formula  case  functional  remark  In(central)–N(leaving) Wiberg index
the first intermediate in the aqueous cleavage of the In-N bond of [In(OH)3-NH2]⁻ (a cluster model of InN in an alkali) by HF2⁻  3 further explicit waters, etchant at 1 mol/L, a path on which the metal first binds the new group; at this point: with the bond whole and a new group other than water on the metal  ωB97M-V/SMD//B3LYP-D4  continuum solvation is poor at so high a charge  0.31